DFT results

At the r2SCAN level, monoclinic MnFe3P4 (space group Pm) shows an elastic constant (C46) of -10.4 GPa.

According to r2SCAN, monoclinic Ni2MnGa (space group C2/m) has an elastic constant (C44) of 108 GPa, an elastic constant (C55) of 42.4 GPa, an elastic constant (C66) of 108 GPa, an elastic constant (C15) of 33.3 GPa, an elastic constant (C25) of -9.1 GPa and an elastic constant (C35) of -26.5 GPa.

According to r2SCAN, tetragonal TaWMo6 (space group P4/mmm) has an elastic constant (C11) of 431 GPa, an elastic constant (C12) of 219 GPa, an elastic constant (C13) of 162 GPa, an elastic constant (C33) of 485 GPa, an elastic constant (C44) of 106 GPa and an elastic constant (C66) of 162 GPa.

According to r2SCAN+rVV10, triclinic C24H20N4O4 (space group P-1) has an elastic constant (C11) of 16.2 GPa, an elastic constant (C12) of 14.6 GPa, an elastic constant (C13) of 15.3 GPa, an elastic constant (C22) of 30.2 GPa, an elastic constant (C23) of 20.2 GPa and an elastic constant (C33) of 37.6 GPa.

According to r2SCAN, monoclinic Ni2Rh2IrPt2 (space group C2/m) has an elastic constant (C11) of 396 GPa, an elastic constant (C12) of 198 GPa, an elastic constant (C13) of 140 GPa, an elastic constant (C22) of 350 GPa, an elastic constant (C23) of 212 GPa and an elastic constant (C33) of 372 GPa.

According to r2SCAN+rVV10, orthorhombic Sr2MnSnSe5 (space group Cmc21) has an elastic constant (C11) of 86.5 GPa, an elastic constant (C12) of 26.5 GPa, an elastic constant (C13) of 28.2 GPa, an elastic constant (C22) of 62.3 GPa, an elastic constant (C23) of 31.6 GPa and an elastic constant (C33) of 42.3 GPa.

According to r2SCAN, orthorhombic Ta3W2Mo3 (space group Immm) has an elastic constant (C44) of 145 GPa, an elastic constant (C55) of 101 GPa and an elastic constant (C66) of 89.3 GPa.

At the r2SCAN level, tetragonal Sc3TiPd4 (space group I4/mmm) shows an elastic constant (C11) of 173 GPa, an elastic constant (C12) of 94.1 GPa, an elastic constant (C13) of 112 GPa, an elastic constant (C33) of 160 GPa, an elastic constant (C44) of 43.9 GPa and an elastic constant (C66) of 27.8 GPa.

At the r2SCAN level, hexagonal NaLa2(CO3)3F (space group P-6m2) shows an elastic constant (C11) of 177 GPa, an elastic constant (C12) of 85.7 GPa, an elastic constant (C13) of 50.3 GPa, an elastic constant (C33) of 161 GPa and an elastic constant (C44) of 24.5 GPa.

At the r2SCAN level, hexagonal LaAgIn (space group P-62m) shows an elastic constant (C11) of 95.0 GPa, an elastic constant (C12) of 38.3 GPa, an elastic constant (C13) of 55.5 GPa, an elastic constant (C33) of 94.9 GPa and an elastic constant (C44) of 36.5 GPa.

According to r2SCAN, low-temperature argyrodite Li6AsS5I has an elastic constant (C44) of 15.2 GPa, an elastic constant (C55) of 14.4 GPa, an elastic constant (C66) of 15.8 GPa, an elastic constant (C15) of 1.9 GPa, an elastic constant (C25) of 0.2 GPa and an elastic constant (C35) of 0.3 GPa.

According to r2SCAN+rVV10, monoclinic InSe2 (space group C2/m) has an elastic constant (C46) of -0.8 GPa.

At the r2SCAN+rVV10 level, Ag2SbF8 (space group C2/m) shows an elastic constant (C46) of 1.7 GPa.

At the r2SCAN level, tetragonal Ca4Pd3Ag (space group P4/mmm) shows an elastic constant (C11) of 89.8 GPa, an elastic constant (C12) of 38.3 GPa, an elastic constant (C13) of 39.5 GPa, an elastic constant (C33) of 86.4 GPa, an elastic constant (C44) of 25.5 GPa and an elastic constant (C66) of 25.1 GPa.

At the r2SCAN level, La4PdAgAu2 (space group R-3m) shows an elastic constant (C11) of 86.9 GPa, an elastic constant (C12) of 62.0 GPa, an elastic constant (C13) of 54.7 GPa, an elastic constant (C33) of 91.9 GPa, an elastic constant (C44) of 16.4 GPa and an elastic constant (C14) of 2.3 GPa.

At the r2SCAN level, monoclinic HfZr2Ni4As4 (space group Pm) shows an elastic constant (C44) of 79.2 GPa, an elastic constant (C55) of 56.5 GPa, an elastic constant (C66) of 76.8 GPa, an elastic constant (C15) of -2.4 GPa, an elastic constant (C25) of -4.7 GPa and an elastic constant (C35) of -11.6 GPa.